First-principles data

amorphous InGaZnO4 with 6.9 OH per nm², reaction Ru(tmm)(CO)3 → Ru(tmm)(CO)2* + CO (Ru(tmm)(CO)3 = tricarbonyl(trimethylenemethane)ruthenium), 1.16 nm² cell, gas at 10 Pa
functional: transition-state theory on optB88-vdW//r2SCAN+rVV10
remark: not checked against measurements; one patch of a glass that a learned potential made; the slab has a lower form; with estimated vibrations
Arrhenius activation energy for product desorption into the gas phase at 250 °C: 0.15 eV
log10 of the desorption rate constant of the gaseous product in s⁻¹ at 250 °C: 12.5

quartz (SiO2) [P3221], defect pair of Al substituting for Si and C substituting for O, charge +1, atom: Al with 3 O at 1.67 to 1.93 Å and 1 C at 2.00 Å, part of the defect
functional: PBEsol ΔSCF on r2SCAN geometries
remark: such values missed their lab check, which had only other elements
Al 2p core-level shift with respect to Al_Si in the -1 charge state: 2.61 eV